crystal; space group; case; method; surface energy per unit area [J/m2]
ScGaO3; C2/m; (100) surface; r2SCAN meta-GGA; 0.68